Simulation summary

Formula & Symmetry & Case & Method & Remark & Result & expt. \\
\hline
a-SiO2 terminated by OH at an areal density of 4.1 nm⁻² & - & band of the O-H stretch of weakly hydrogen-bonded OH bonded to Si (one mode per cell) at the reacting site after the step O-H* + O-Hf(NEtMe)3* → (O)2Hf(NEtMe)2* + HNEtMe (earlier: Hf(NEtMe)4 binds at O-H and loses NEtMe as HNEtMe), 1.5 nm² supercell & r2SCAN+rVV10 & not checked against measurements; one small patch, and a learned potential made the glass; the product may have lower forms & integrated IR absorption intensity per cell, polarised along the surface normal 0.6 km/mol & - \\
the reaction SiCl4* → SiCl3* + Cl* on Si-terminated Mo3Si(110) precovered with 3.0 CO per nm² & - & 1.35 nm² cell & rev-vdW-DF2 & this method missed its lab check on clean surfaces' barriers; DFT didn't follow the whole path; the clean surface's value is doubtful & transition-state energy relative to that on the clean surface, both referenced to the gas phase 0.04 eV & - \\
bare a-HfO2 & - & C atom (in C2H5S; bonded to 3 H and C) of reacted EtSH (split into C2H5S (on Hf) and H (on O)), at a coverage of 0.84/nm² & PBEsol ΔSCF on r2SCAN+rVV10 geometries & not checked against measurements; one small patch, and a learned potential made the glass; other products may be lower & C 1s binding energy shift relative to C bonded to 3 H and C in gas-phase ethanethiol -1.17 eV & - \\
amorphous In-Ga-Zn-O (In:Ga:Zn = 1:3:6) & - & O atom (neighbours Ga at 1.92 Å (which has 4 O), Ga at 2.00 Å (4 O), Zn at 2.06 Å (4 O), Zn at 2.26 Å (4 O); 2.39 Å from the defect) at an O vacancy (charge +2; the missing O was bonded to 1 Ga and 3 Zn; nearest metals Ga at 2.0 Å, Zn at 2.1 Å, Zn at 2.7 Å, Zn at 2.8 Å and Ga at 3.4 Å) & LAK on r2SCAN geometries & such values missed their lab check; a learned potential made the glass; the sign means little, as η is near 1 & ¹⁷O quadrupolar coupling constant C_Q -2.31 MHz; asymmetry η_Q of the quadrupole coupling tensor 0.97 & - \\
3C-SiC & F-43m & Ru_Si defect, 3C polytype, charge +1, spin 1/2, about D2d symmetry, nucleus: Si with 4 C at 1.88 to 1.92 Å, 3.11 Å from the atom with the most spin, mean of 4 alike & PBEsol on HSE06 geometries & the isotropic part lacks core polarization & isotropic hyperfine interaction with the ²⁹Si nucleus -32.6 MHz; axial component b of the ²⁹Si hyperfine tensor (A∥ = a + 2b) -4.31 MHz & - \\
hexagonal La2O3 & P-3m1 & N_O-F_O associate, charge 0, on the O site with 6 La at 2.73 Å and the O site with 4 La at 2.37 to 2.45 Å, atom: O with 4 La at 2.31 to 2.46 Å, 4.9 Å from the defect & HSE06 ΔSCF on r2SCAN geometries & such values missed their lab check & O 1s core-level shift relative to the same site in the perfect crystal 0.12 eV; O 1s core-level binding energy shift relative to the average over O sites in the perfect crystal 0.25 eV & - \\
β-Ga2O3 & C2/m & Se on O's site, charge +1, spin 1/2, on the O site with 3 Ga at a mean 1.91 Å, about C1 symmetry, nucleus: Se with 3 Ga at 2.32 to 2.51 Å and 1 O at 2.56 Å, part of the defect and with the most spin & PBEsol on HSE06 geometries & this charge is never the stable one; the isotropic part lacks core polarization; in a test radical the isotropic part was over 25% off the all-electron value & isotropic ⁷⁷Se hyperfine coupling constant 256 MHz; ⁷⁷Se anisotropic HFCC A_dip (A∥ = A_iso + 2A_dip) 270 MHz & - \\
amorphous ternary oxide containing indium and zinc in a mole ratio of 1 to 3 & - & Zn atom (bonded to 4 O; 2.35 Å from the defect) at interstitial H (charge +1; as a hydroxyl; nearest metals Zn at 2.4 Å, Zn at 2.4 Å, Zn at 2.6 Å, Zn at 2.6 Å and In at 2.6 Å) & r²SCAN & such values missed their lab check; a learned potential made the glass & electric quadrupole interaction constant C_Q(⁶⁷Zn) -18.4 MHz; asymmetry η_Q of the quadrupole coupling tensor 0.40 & - \\
adsorbed CH2CN on CoAl(110) (mixed Al/Co termination, Al precoverage 14.3 nm⁻²) & - & 0.91 nm² surface supercell & r2SCAN+rVV10//rev-vdW-DF2 & the same calculation in rev-vdW-DF2 missed its lab check on clean surfaces; the slab's lower magnetic state isn't used & ΔE_f (vs. CH4(g), NH3(g), H2(g)) 2.51 eV; ΔΔE_ads vs. clean surface (positive = weaker binding) -0.13 eV & - \\
Y2O3 with an amorphous structure & - & one He atom, most stable location in one simulation box, center-to-nearest-atom distance in undisturbed glass: 2.46 Å, shortest contact: He···O 2.59 Å & r2SCAN on r2SCAN+rVV10 geometries & not checked against measurements; a learned potential made the glass & E_sol (vs. free gas, < 0 if bound) 0.20 eV & - \\
a single Hf adatom at an A step (with a square microfacet) of Au(111) & - & - & r2SCAN+rVV10 & this method missed its lab check on metal adatoms; the adatom is metastable, as it's lower once it enters or rearranges the surface & E_ad at the lower side of the step edge (isolated-atom reference, negative = stable) -6.534 eV & - \\
Ge & - & Ni_Ge defect, lowest-energy configuration for each charge state & HSE06 & the spin is unsure & transition level ε(1-/2-) measured from the VBM 0.35 eV; rate of change with pressure of E_T − E_V for the (-1/-2) level 25 meV/GPa; d[E_C − ε(-1/-2)]/dP 25 meV/GPa & Ge (Fd-3m): defect level above the valence band = 0.22 eV (for Ni, double acceptor, first ionisation level) \\